DFT results

- MgCoPd6 in P4/mmm, #123: r²SCAN reflectivity at 450 nm 62 %, reflectivity at 550 nm 62 %, reflectivity at 633 nm 66 %, reflectivity at 650 nm 66 %
- La4Ni2InB6 in R-3m, #166: r²SCAN reflectivity at 450 nm 53 %, reflectivity at 550 nm 54 %, reflectivity at 633 nm 51 %, reflectivity at 650 nm 49 %